According to DFT (r2SCAN), an O atom (bonded to 3 Ga at 1.87 to 1.98 Å) (the higher in coupling of 2 such) in amorphous InGaO_x (In/Ga = 1/5) (quenched structure 1, no defects) (remark: such values missed their lab check; a learned potential made the glass) has an electric quadrupole coupling constant C_Q of the O-17 nucleus of 7.10 MHz and an electric-field-gradient (EFG) asymmetry η of 0.17.
At the LAK on r2SCAN geometries level, an O atom (bonded to 1 In and 3 Zn; 3.94 Å from the defect) at an O vacancy (charge +2; the missing O was bonded to 1 In, 1 Ga and 2 Zn; nearest metals Zn at 2.3 Å, In at 2.7 Å, Zn at 2.7 Å, Ga at 2.9 Å and Ga at 3.3 Å) in amorphous mixed oxide of indium, gallium and zinc in the atomic proportions 3:1:2 (remark: such values missed their lab check; a learned potential made the glass) shows an electric quadrupole coupling constant C_Q of the O-17 nucleus of 1.89 MHz.
At the HSE06 on r2SCAN geometries level, an O atom (bonded to 2 In and 1 Ga; 2.57 Å from the defect) at interstitial H (charge -1; as H on metal; nearest metals In at 1.9 Å, In at 2.0 Å, Ga at 3.2 Å, Ga at 3.3 Å and Ga at 3.4 Å) in amorphous InGaZnO4 (remark: such values missed their lab check; a learned potential made the glass; usually not the lowest form at this charge; includes a lasting rearrangement of the glass; the sign means little, as η is near 1) shows an electric quadrupole coupling constant C_Q of the O-17 nucleus of -2.42 MHz.
At the HSE06 on r2SCAN geometries level, an O atom (bonded to 3 In at 2.08 to 2.17 Å) (the lower in coupling of 2 such) in amorphous In-Ga-Zn oxide (In:Ga:Zn = 10:1:1) (defect-free, quenched sample 4) (remark: such values missed their lab check; a learned potential made the glass) shows an electric quadrupole coupling constant C_Q of the O-17 nucleus of 4.55 MHz.
According to HSE06 on r2SCAN geometries, an O atom (bonded to 1 In and 2 Zn at 1.87 to 2.10 Å) in amorphous mixed oxide of indium, gallium and zinc in the atomic proportions 2:2:1 (quenched structure 7, no defects) (remark: such values missed their lab check; a learned potential made the glass) has an electric quadrupole coupling constant C_Q of the O-17 nucleus of 5.08 MHz.
At the HSE06 on r2SCAN geometries level, an O atom (bonded to 3 In; 3.50 Å from the defect) at interstitial H (charge -1; as a hydroxyl; nearest metals Zn at 2.6 Å, In at 2.7 Å, In at 2.8 Å, Zn at 2.9 Å and In at 3.1 Å) in amorphous InZnO_x (In/Zn = 2/1) (remark: such values missed their lab check; a learned potential made the glass; it may ionize in a larger cell; metals trap two of the electrons, and in HSE06 such forms are almost never as stable as charge +1) shows an electric quadrupole coupling constant C_Q of the O-17 nucleus of 3.58 MHz.
According to r2SCAN with semicore states, an O atom (bonded to 4 Zn at 1.92 to 2.03 Å) in amorphous GaZnO_x (Ga/Zn = 1/5) (quenched structure 1, no defects) (remark: such values missed their lab check; a learned potential made the glass) has an electric quadrupole coupling constant C_Q of the O-17 nucleus of 1.54 MHz.
According to HSE06 on r2SCAN geometries, an O atom (bonded to 3 In and 1 Zn; 3.27 Å from the defect) at interstitial H (charge +1; as a hydroxyl; nearest metals Zn at 2.4 Å, In at 2.5 Å, Zn at 2.5 Å, In at 2.6 Å and In at 2.6 Å) in amorphous mixed oxide of indium, gallium and zinc in the atomic proportions 4:2:3 (remark: such values missed their lab check; a learned potential made the glass) has an electric quadrupole coupling constant C_Q of the O-17 nucleus of 2.89 MHz.
At the LAK on r2SCAN geometries level, an O atom (bonded to 2 Ga and 1 Zn at 1.85 to 1.88 Å) in amorphous mixed oxide of indium, gallium and zinc in the atomic proportions 1:3:2 (quenched structure 2, no defects) (remark: such values missed their lab check; a learned potential made the glass) shows an electric quadrupole coupling constant C_Q of the O-17 nucleus of 4.91 MHz.
According to DFT (r2SCAN), an O atom (bonded to 3 In and 1 Ga at 1.85 to 2.43 Å) in amorphous InGaO_x (In/Ga = 1/1) (quenched structure 4, no defects) (remark: such values missed their lab check; a learned potential made the glass) has an electric quadrupole coupling constant C_Q of the O-17 nucleus of -3.02 MHz and an electric-field-gradient (EFG) asymmetry η of 0.74.
According to DFT (r2SCAN), an O atom (bonded to 1 Ga and 3 Zn; 3.92 Å from the defect) at interstitial H (charge -1; as H on metal; nearest metals Zn at 1.7 Å, Zn at 1.7 Å, Zn at 2.8 Å, Ga at 2.8 Å and Zn at 3.1 Å) in amorphous Ga-Zn oxide (Ga:Zn = 1:2) (remark: such values missed their lab check; a learned potential made the glass; usually not the lowest form at this charge; the sign means little, as η is near 1) has an electric quadrupole coupling constant C_Q of the O-17 nucleus of -2.41 MHz and an electric-field-gradient (EFG) asymmetry η of 0.95.
At the HSE06 on r2SCAN geometries level, an O atom (bonded to 4 In; 3.73 Å from the defect) at interstitial H (charge -1; as a hydroxyl; nearest metals Zn at 2.1 Å, In at 2.5 Å, In at 2.5 Å, In at 2.6 Å and In at 3.2 Å) in amorphous InZnO_x (In/Zn = 5/1) (remark: such values missed their lab check; a learned potential made the glass; it may ionize in a larger cell; metals trap two of the electrons, and in HSE06 such forms are almost never as stable as charge +1) shows an electric quadrupole coupling constant C_Q of the O-17 nucleus of 1.32 MHz.
At the LAK on r2SCAN geometries level, an O atom (bonded to 1 In and 2 Ga; 3.18 Å from the defect) at interstitial H (charge -1; as a hydroxyl; nearest metals Zn at 2.3 Å, Zn at 2.4 Å, Ga at 2.5 Å, In at 2.7 Å and In at 3.0 Å) in amorphous mixed oxide of indium, gallium and zinc in the atomic proportions 1:2:1 (remark: such values missed their lab check; a learned potential made the glass; metals trap two of the electrons, and in HSE06 such forms are almost never as stable as charge +1) shows an electric quadrupole coupling constant C_Q of the O-17 nucleus of 4.90 MHz.
According to LAK on r2SCAN geometries, an O atom (bonded to 1 In and 3 Zn; 2.87 Å from the defect) at an O vacancy (charge 0; the missing O was bonded to 1 In and 3 Zn; nearest metals In at 1.7 Å, Zn at 1.8 Å, Zn at 1.9 Å, Zn at 2.3 Å and Zn at 3.4 Å) in amorphous InZnO_x (In/Zn = 1/3) (remark: such values missed their lab check; a learned potential made the glass) has an electric quadrupole coupling constant C_Q of the O-17 nucleus of -2.18 MHz.
At the HSE06 on r2SCAN geometries level, an O atom (bonded to 3 Zn; 3.06 Å from the defect) at an O vacancy holding one H (charge +1; as H on metal; the missing O was bonded to 1 Ga and 3 Zn; nearest metals Zn at 1.7 Å, Zn at 1.9 Å, Zn at 2.2 Å, Ga at 2.9 Å and Zn at 2.9 Å) in amorphous mixed oxide of indium, gallium and zinc in the atomic proportions 1:3:6 (remark: such values missed their lab check; a learned potential made the glass) shows an electric quadrupole coupling constant C_Q of the O-17 nucleus of 4.93 MHz.
According to HSE06 on r2SCAN geometries, an O atom (bonded to 3 In; 2.69 Å from the defect) at an O vacancy (charge 0; the missing O was bonded to 4 In; nearest metals In at 1.8 Å, In at 2.0 Å, In at 2.6 Å, In at 3.0 Å and In at 3.7 Å) in In2O3 in the amorphous phase (remark: such values missed their lab check; a learned potential made the glass; it may ionize in a larger cell) has an electric quadrupole coupling constant C_Q of the O-17 nucleus of 6.45 MHz.
At the DFT (r2SCAN) level, an O atom (bonded to 2 In and 1 Ga; to 3 In and 1 Ga without the defect; 3.40 Å from the defect) at an O vacancy (charge 0; the missing O was bonded to 3 In and 1 Zn; nearest metals In at 1.8 Å, Zn at 1.8 Å, In at 2.2 Å, In at 2.9 Å and Zn at 3.7 Å) in amorphous In-Ga-Zn oxide (In:Ga:Zn = 1:1:2) (remark: such values missed their lab check; a learned potential made the glass) shows an electric quadrupole coupling constant C_Q of the O-17 nucleus of 2.20 MHz and an electric-field-gradient (EFG) asymmetry η of 0.29.
At the HSE06 on r2SCAN geometries level, an O atom (bonded to 2 In and 1 Ga; 2.94 Å from the defect) at interstitial H (charge -1; as H on metal; nearest metals In at 1.8 Å, In at 1.9 Å, Ga at 3.1 Å, In at 3.2 Å and In at 3.4 Å) in amorphous InGaO_x (In/Ga = 3/1) (remark: such values missed their lab check; a learned potential made the glass; usually not the lowest form at this charge; includes a lasting rearrangement of the glass) shows an electric quadrupole coupling constant C_Q of the O-17 nucleus of 4.85 MHz.
According to DFT (r2SCAN), an O atom (bonded to 2 In and 1 Zn; 2.80 Å from the defect) at an O vacancy holding one H (charge +1; as H on metal; the missing O was bonded to 1 In, 1 Ga and 1 Zn; nearest metals Ga at 1.8 Å, In at 2.0 Å, Zn at 2.8 Å, In at 3.4 Å and Zn at 3.7 Å) in amorphous mixed oxide of indium, gallium and zinc in the atomic proportions 5:1:6 (remark: such values missed their lab check; a learned potential made the glass) has an electric quadrupole coupling constant C_Q of the O-17 nucleus of 4.38 MHz and an electric-field-gradient (EFG) asymmetry η of 0.58.
At the DFT (r2SCAN) level, an O atom (bonded to 2 In and 1 Zn; 3.09 Å from the defect) at an O vacancy (charge 0; the missing O was bonded to 3 In and 2 Zn; nearest metals In at 1.5 Å, Zn at 2.2 Å, Zn at 2.3 Å, In at 2.6 Å and In at 2.6 Å) in amorphous InZnO_x (In/Zn = 1/5) (remark: such values missed their lab check; a learned potential made the glass; the sign means little, as η is near 1) shows an electric quadrupole coupling constant C_Q of the O-17 nucleus of 4.89 MHz and an electric-field-gradient (EFG) asymmetry η of 0.91.
According to DFT (r2SCAN), an O atom (bonded to 1 Ga and 3 Zn; 2.95 Å from the defect) at interstitial H (charge -1; as H on metal; nearest metals Zn at 1.6 Å, In at 2.1 Å, Zn at 2.5 Å, Ga at 2.5 Å and Zn at 3.2 Å) in amorphous mixed oxide of indium, gallium and zinc in the atomic proportions 2:1:2 (remark: such values missed their lab check; a learned potential made the glass; usually not the lowest form at this charge; includes a lasting rearrangement of the glass) has an electric quadrupole coupling constant C_Q of the O-17 nucleus of -2.26 MHz and an electric-field-gradient (EFG) asymmetry η of 0.80.